Calculated properties

We ran r²SCAN+rVV10//rev-vdW-DF2 on Rh(C₂H₅)Cl₂* dissociation into RhCl₂* and C₂H₅* on Rh(111) (remark: this method puts whole depositions too far uphill; the slab's lower magnetic state isn't used) and found that its reaction energy for separately adsorbed reactants and products is -0.04 eV.

When the reaction [C4H7O]* + HfCp(NMe2)3 → NMe2* + [C4H7O]Hf(C5H5)(NMe2)2* (HfCp(NMe2)3 = (cyclopentadienyl)tris(dimethylamido)hafnium) at a full inhibitor layer of butanal (bound by butanal → C4H7O* + ½ H2; 3.8 per nm²), less one molecule per cell, on clean Ru(0001) (lateral cell area: 1.57 nm²) is calculated with optB88-vdW//r²SCAN+rVV10 (remark: not checked against measurements), the ΔE, separated reactants → adsorbed products is -1.45 eV.

We ran ωB97M-V//r²SCAN+rVV10 on the reaction O-H* + Mo(C6H6)2 → O-Mo(C6H6)(C6H6·H)* on β-Si₃N₄(0001) with 6.0 OH/nm² and 6.0 NH/nm² (lateral cell area: 1.50 nm²) (remark: not checked against measurements; a structure isn't fully relaxed; the slab has a lower form) and found that its ΔE, separated reactants → adsorbed products is -0.30 eV.

We ran optB88-vdW//r²SCAN+rVV10 on the reaction Mo(MeCp)(CO)2(NO) → O* + C8H7MoNO2* (Mo(MeCp)(CO)2(NO) = dicarbonyl(methylcyclopentadienyl)(nitrosyl)molybdenum) at a full inhibitor layer of bis(dimethylamino)dimethylsilane (bound by SiMe2(NMe2)2 → SiC6H17N2* + ½ H2; 2.0 per nm²) on clean Mo(110) (lateral cell area: 1.54 nm²) (remark: not checked against measurements; a spectator ligand has slipped on or left its metal; the inhibitors move aside, over an unknown barrier) and found that its ΔE, separated reactants → adsorbed products is -2.97 eV.